Computed values

We ran optB88-vdW//rev-vdW-DF2 on the reaction C2* → 2 C* on Si-terminated HfSi(210) (axes b < c < a) (remark: not checked against measurements; the surface itself rearranges) and found that its reaction energy (each species adsorbed separately) is 0.70 eV.

We ran optB88-vdW//rev-vdW-DF2 on the reaction AlCl* + H* → Al* + HCl* on Al/Cu-terminated η2-CuAl(001) (axes b < c < a) (remark: this method puts whole depositions too far uphill) and found that its reaction energy (each species adsorbed separately) is 1.66 eV.

When SiH3CH3* → SiH2CH3* + H* on Co-precovered, Si-terminated CoSi2(111) (5.4 Co/nm²) (1.12 nm² cell) is calculated with optB88-vdW//rev-vdW-DF2 (remark: not checked against measurements; an adsorbed state may be short-lived; it may split as it lands), the reaction energy (each species adsorbed separately) is -0.46 eV.

We ran HSE06-D3(BJ)//r²SCAN+rVV10 with a ωB97M-V cluster correction on the reaction O-GaMe2* + MeNH2 → O-GaMe(NHMe)* + CH4 (co-reactant's ligand exchange; following O-H* + GaMe3 → O-GaMe2* + CH4; the grafted Ga is bonded to one O and one OH of the surface) on hydroxylated α-cristobalite SiO2(101) (single silanols, 4.9 OH/nm²) (1.63 nm² cell) (remark: not checked against measurements) and found that its reaction energy (from the separated reactants to the separated products) is -0.29 eV, its reaction energy (from the separated reactants to the adsorbed products, before desorption) is -0.41 eV and its desorption energy of the gaseous product is 0.11 eV.

We ran RPBE//r²SCAN+rVV10 on the etch step (*Ge)GeH(OH)2 → *GeH + Ge(OH)2(g) (Ge(OH)2 leaving) on H-covered Ge(111) with one adatom bound to each topmost Ge (1.25 nm² cell) (remark: not checked against measurements) and found that its reaction energy (to the adsorbed products, before desorption) is 0.26 eV.

We ran r²SCAN+rVV10//rev-vdW-DF2 on the reaction H2O* → OH* + H* on Mo(110) with 1.1 toluene per nm² preadsorbed (1.75 nm² cell) (remark: not checked against measurements) and found that its reaction energy (each species adsorbed separately) is -1.59 eV.

We ran HSE06-D3(BJ)//r²SCAN+rVV10 on the reaction Br* + H* → HBr(g) (recombinative desorption) at two neighbouring rebonded atoms at a step's foot (Si-Br and Ge-H) on otherwise hydrogen-covered silicon (001)-(2×1) surface with SB steps in the rebonded configuration (4.73 nm² cell) (remark: not checked against measurements) and found that its reaction energy (to the separated products) is 2.98 eV.

We ran rev-vdW-DF2//r²SCAN+rVV10 on the ligand transfer O* + SiF4 → O-SiF3* + F*, which hands F to a top Mg atom (originally bonded to 5 O) on clean (100) surface of MgO (1.41 nm² cell) (remark: not checked against measurements; a halogen has also taken the site of a surface O) and found that its reaction energy (from the separated reactants to the product, at the best site found) is -1.27 eV.

We ran optB88-vdW//rev-vdW-DF2 on HCN(ads) → CH(ads) + N(ads) on TaSi2(10-12) (Si termination, Si precoverage 7.9 nm⁻²) (1.53 nm² cell) (remark: not checked against measurements; the surface itself rearranges) and found that its reaction energy (each species adsorbed separately) is -1.02 eV.

When the reaction H* + H* → H2(g) (recombinative desorption) at two bonded surface atoms (In-H and As-H) on otherwise clean InAs(110) (1.57 nm² cell) is calculated with r²SCAN+rVV10 (remark: not checked against measurements), the reaction energy (to the separated products) is -0.07 eV, the reaction energy (to the adsorbed products, before desorption) is -0.15 eV and the desorption energy of the gaseous product is 0.08 eV.

When the reaction Si-Si + NH3 → Si-NH2 + H-Si of one molecule with one Si-Si bond in Si40O70 model of amorphous SiOₓ with x = 1.75 (mean over 3 typical bonds) is calculated with r²SCAN+rVV10 (remark: this method missed its lab check on reaction energies; the glass is a bond-switching model; many such bonds gave no path), the reaction energy (from the free gas and the empty glass, negative if favourable) is 0.19 eV.

We ran rev-vdW-DF2 on the surface reaction Hf(NH3)I2(ads) → Hf(NH2)(HI)I(ads) on HfN(100) with Hf/N termination (remark: this method puts whole depositions too far uphill) and found that its reaction energy (each species adsorbed separately) is 1.34 eV.

When the reaction CH3CH2I* → C2H5* + I* on Ir(111) precovered with 2.9 CH2CHCH2 per nm² (1.03 nm² cell) is calculated with RPBE//rev-vdW-DF2 (remark: not checked against measurements), the reaction energy (each species adsorbed separately) is -0.76 eV.

We ran r²SCAN+rVV10//rev-vdW-DF2 on the reaction CH3OH* → CH3O* + H* on Rh(211) precovered with 1.7 (EtCp) per nm² (1.78 nm² cell) (remark: not checked against measurements; the slab's lower magnetic state isn't used) and found that its reaction energy (each species adsorbed separately) is -0.60 eV.

We ran rev-vdW-DF2 on r²SCAN+rVV10 geometries on the reaction Si-O + HCl → Si-Cl + H-O of one molecule with one Si-O bond in vitreous Al2SiO5 (at one 1.61 Å bond picked for a low product, with the attacked Si bonded to 4 O, and the leaving O to 1 Si and 1 Al at an angle of 113° to the bond) (remark: the same calculation in r2SCAN+rVV10 missed its lab check on reaction energies; a learned potential made the glass; other bonds change too; the search is unsure in glasses with a metal; the molecule splits at another bond first) and found that its reaction energy (from the free gas and the empty glass, negative if favourable) is 0.20 eV.

When splitting of chemisorbed CH3CHCH2N(CH3)CH3 into adsorbed CH3N(CH3)CH2CHCH2 and a hydrogen adatom on Al-terminated Ni2Al3(10-11) is calculated with r²SCAN+rVV10//rev-vdW-DF2 (remark: not checked against measurements), the reaction energy (each species adsorbed separately) is -0.18 eV.

When the reaction Cl* + H* → HCl(g) (recombinative desorption) at the two atoms of one dimer (Ge-Cl and Sn-H) on otherwise Cl-covered Ge(001) with a (2×1) reconstruction (2.56 nm² cell) is calculated with HSE06-D3(BJ)//r²SCAN+rVV10 (remark: not checked against measurements), the reaction energy (to the separated products) is 1.48 eV, the reaction energy (to the adsorbed products, before desorption) is 0.79 eV and the desorption energy of the gaseous product is 0.70 eV.

When C2H5(ads) → C2H4(ads) + H(ads) on RuAl(110) with mixed Al/Ru termination is calculated with rev-vdW-DF2 (remark: not checked against measurements), the reaction energy (each species adsorbed separately) is -0.46 eV.

We ran rev-vdW-DF2 on r²SCAN+rVV10 geometries on the reaction Si-O + H2 → Si-H + H-O of one molecule with one Si-O bond in amorphous Hf2Si2O5N2 (at one 1.61 Å bond picked for a low transition state, with the attacked Si bonded to 3 O and 1 N, and the leaving O to 1 Si and 1 Hf at an angle of 97° to the bond) (remark: the same calculation in r2SCAN+rVV10 missed its lab check on reaction energies; a learned potential made the glass; other bonds change too; the search is unsure in glasses with a metal; the attacked bond doesn't fully break) and found that its reaction energy (from the free gas and the empty glass, negative if favourable) is 0.94 eV.

We ran rev-vdW-DF2 on r²SCAN+rVV10 geometries on the reaction Zn-O + H2 → Zn-H + H-O of one molecule with one Zn-O bond in vitreous Zn2SiO4 (lowest found in a search over such bonds) (remark: the same calculation in r2SCAN+rVV10 missed its lab check on reaction energies; a learned potential made the glass; the search is unsure in glasses with a metal; reducing the cations instead may be far more favourable) and found that its reaction energy (from the free gas and the empty glass, negative if favourable) is -0.64 eV.

We ran RPBE//rev-vdW-DF2 on Co(CO)2* → Co(CO)* + CO* on the (110) face of CoAl, Al/Co-terminated, with 6.6 Al(CH3) nm⁻² preadsorbed (0.91 nm² cell) (remark: this method puts whole depositions too far uphill; the layer rearranges into a higher form than its reference, and a lower one may exist; an adsorbed state may be short-lived) and found that its reaction energy (each species adsorbed separately) is -0.86 eV.

We ran PBE0-D3(BJ) on r²SCAN+rVV10 geometries on the reaction B-O + HCl → B-Cl + H-O of one molecule with one B-O bond in borosilicate glass (BSG) with 4 B atoms per 15 Si atoms (Si30B8O72 cell) (at one 1.36 Å bond picked for a low transition state, with the attacked B bonded to 3 O, and the leaving O to 1 B and 1 Si at an angle of 138° to the bond) (remark: the same calculation in r2SCAN+rVV10 missed its lab check on reaction energies; the glass is a bond-switching model; the attacked bond doesn't fully break) and found that its reaction energy (from the free gas and the empty glass, negative if favourable) is 0.03 eV.

When SiH3Cl(ads) → SiH2Cl(ads) + H(ads) on Si-terminated PtSi(011), axes b < a < c, at an Si precoverage of 15.8 nm⁻² (1.58 nm² cell) is calculated with RPBE//rev-vdW-DF2 (remark: not checked against measurements; the surface itself rearranges; the layer rearranges into a lower form than its reference; an adsorbed state may be short-lived; the search may have missed a lower arrangement of the layer), the reaction energy (each species adsorbed separately) is -1.04 eV.

We ran optB88-vdW//rev-vdW-DF2 on splitting of chemisorbed AlFI into adsorbed AlF and an iodine adatom on Al-terminated NiAl(100) (remark: this method puts whole depositions too far uphill) and found that its reaction energy (each species adsorbed separately) is -0.62 eV.

We ran r²SCAN+rVV10 on the ligand transfer F* + NbCl5 → Cl* + NbFCl4, which hands Cl to a top Zn atom (originally bonded to 5 F) on (110)-oriented ZnF2 surface (1.65 nm² cell) (remark: not checked against measurements; the product has a lower form) and found that its reaction energy (from the separated reactants to the separated products) is 0.03 eV and its desorption energy of the gaseous product is 1.85 eV.

We ran rev-vdW-DF2 on the reaction Si(CH3)3(OC(CH3)(CHC(CH3)(O)))* → acac* + Si(CH3)3* on Ni(111) (acac: acetylacetonate) (remark: not checked against measurements) and found that its reaction energy (each species adsorbed separately) is 0.19 eV.

When the reaction Si-H + HCl → Si-Cl + H2 of one molecule with one Si-H bond in hydrogenated amorphous silicon carbonitride (SiCN:H) with 21% H (modelled as Si46N32C26H28) (at one 1.49 Å bond picked for a low transition state and for a low product, with the attacked Si bonded to 1 H, 2 N and 1 C, and the leaving H to 1 Si) is calculated with r²SCAN+rVV10 (remark: this method missed its lab check on reaction energies; the glass is a bond-switching model; this glass's gap and easiest reactions may be those of defects), the reaction energy (from the free gas and the empty glass, with the by-product removed to the gas, negative if favourable) is -1.20 eV.

When the reaction O-H* + AlBr3 → O-AlBr2* + HBr (first ligand exchange) on OH-terminated α-Al2O3(0001) with a bridging-OH coverage of 15.3 per nm² (1.37 nm² cell) is calculated with ωB97M-V//r²SCAN+rVV10 (remark: not checked against measurements), the reaction energy (from the separated reactants to the separated products, at the best site found) is -1.93 eV.

We ran RPBE//rev-vdW-DF2 on the decomposition of SiH3CH3* to CH3* + SiH3* on Cp-covered Ni/Si-terminated NiSi(111) at 1.9 Cp/nm² (1.54 nm² cell) (remark: not checked against measurements; an adsorbed state may be short-lived) and found that its reaction energy (each species adsorbed separately) is -1.07 eV.

We ran rev-vdW-DF2//r²SCAN+rVV10 on the reaction BH2* + H* → BH* + H2(g) (elimination from an adsorbed fragment; the group's H leaves with the other site's H) at neighbouring atoms of two dimers in one row (Si-BH2 and Si-H) on otherwise H-covered Si(001) with a (2×1) reconstruction (2.36 nm² cell) (remark: not checked against measurements) and found that its reaction energy (to the separated products) is 0.96 eV.

We ran optB88-vdW//rev-vdW-DF2 on splitting of chemisorbed MoI3 into adsorbed MoI2 and an iodine adatom on Si-terminated Mo5Si3(110) (remark: this method puts whole depositions too far uphill) and found that its reaction energy (each species adsorbed separately) is -0.47 eV.

When the reaction Cu(CH3N(CH3)CH2C(CH3)O)(dmap)* → Cu(dmap)* + CH3N(CH3)CH2C(CH3)O* on Al/Cu-terminated θ-CuAl2(101) (dmap: 1-dimethylamino-2-propoxide) is calculated with r²SCAN+rVV10//rev-vdW-DF2 (remark: this method puts whole depositions too far uphill; a bond is so stretched that an adsorbate may be little more than its pieces), the reaction energy (each species adsorbed separately) is -1.81 eV.